AlGaP2 (P-4m2) (-1.6% equibiaxial strain in (110)) was studied in GFN1-xTB (tight binding), where its strain-induced change in total energy equals 3.705 meV per atom and its average in-plane stress (tensile positive) equals -1.753 GPa. InN (F-43m) (-1.2% equibiaxial strain in (001)) was studied in PET-OMAD-S+D3(BJ) (machine-learned potential), where its strain-induced change in total energy equals 1.889 meV per atom and its average in-plane stress (tensile positive) equals -1.670 GPa.